DFT results

We ran TASK on interstitial O near the interface of SiO2 on Si0.75Ge0.25(001) strained to Si (1.9 Å into the amorphous SiO2 from interface 1, bonded to 1 Ge + 2 Si at charge +1, bonded to 2 Si at charge -2) (remark: one site in one model; one charge is only metastable; its depth differs with its charge; the same calculation in HSE06 missed its lab check) and found that its Et − Ev (+1/0), Si0.75Ge0.25 is -2.08 eV.